vdW-DF3-opt2 run on Ga2Al2AsSb3 (P3m1, no. 156) finished: formation energy = -0.2 eV/atom
LDA run on Sr5AsP7 (Cm, no. 8) (remark: doubtful: it includes the strain energy of another functional's geometry) finished: formation energy = -0.9 eV/atom
LAK run on HfPb2GeO8 (Immm, no. 71) (remark: doubtful: it includes the strain energy of another functional's geometry) finished: formation energy = -1.9 eV/atom
r2SCAN run on AlGa3GeO8 (Cm, no. 8) finished: formation energy = -2.3 eV/atom
r2SCAN run on NaLi2PBr6 (R-3, no. 148) finished: formation energy = -1.2 eV/atom
optPBE-vdW run on Pd3Pt2AuIn6 (Immm, no. 71) finished: formation energy = -0.4 eV/atom
PBEsol run on calcium ruthenium trioxide (Cmcm, no. 63) finished: formation energy = -1.9 eV/atom
PBEsol run on LiNi2Au9 (P-3m1) finished: formation energy = -0.1 eV/atom